Q: What does r²SCAN give for arsenic on the gallium sublattice at the Ga core of an undissociated 60° perfect dislocation in gallium phosphide (GaP) (#216) (Burgers vector 1/2⟨110⟩, line along ⟨110⟩, glide plane (111), core structure: glide set, with a 5/7 ring and a single period, one defect per 15.4 Å of line)?
A: The shortest interatomic distance to As at the core in charge state 0 is 2.29 Å, the net atomic charge of As at the dislocation core from Löwdin population analysis, charge state 0 is 0.10 e, the lowest-energy site to core center distance (q = 0) is 1.0 Å and the excess Voronoi cell volume in the defect-free core at its preferred segregation site (charge state 0) is 18.7 %.

Task: estimate the r²SCAN result for As on Ti's site at the I2 stacking fault on (0001) in Ti (P63/mmc) (remark: this method probably overstates the magnetism).
Answer: nearest-neighbour distance of As at the site closest to the fault plane 2.833 Å, nearest-neighbor distance of As far from the fault 2.825 Å and relaxation volume Ω_rel in the bulk-like region distant from the fault -5.9 Å^3

Q: What does r²SCAN give for As_O at the perfect basal screw dislocation in zinc oxide (ZnO) (#186) (Burgers vector 1/3⟨11-20⟩, line along ⟨11-20⟩, core structure: shuffle set, in the middle of a six-membered ring, one defect per 12.9 Å of line)?
A: The shortest interatomic distance from As in the bulk crystal (charge state +1) is 2.38 Å, the Lowdin charge of As, bulk defect in charge state +1 is -0.87 e and the Hirshfeld magnetic moment of As in the bulk in charge state +1 is 0.88 Bohr magnetons.